Within DD-PBE0 on HSE06 geometries, the Fe–Ga complex (Fe_i–Ga_Si) in diamond cubic elemental silicon (charge 0, spin 3/2, about C3v symmetry, nucleus: Si with 4 Si at 2.34 to 2.39 Å and 1 Fe at 2.45 Å, 2.45 Å from the atom with the most spin, mean of 3 alike) (remark: the isotropic part lacks core polarization) is found to have a ²⁹Si isotropic hyperfine coupling constant of -0.07 MHz and a b(²⁹Si) (A∥ = a + 2b) of 1.34 MHz.